| compound | symmetry | functional | result |
|---|---|---|---|
| ScPt5 | P6/mmm | PET-OMat-S (machine-learned potential) | elastic constant C44 66.24 GPa; Poisson's ratio (Hill average) 0.337; longitudinal speed of sound in a polycrystal 4.202 km/s; transverse speed of sound in a polycrystal 2.084 km/s; elastic Debye temperature 266.2 K |
| ScGe2 | Cmcm | DFT-LDA | volume 17.2 Å³ per atom |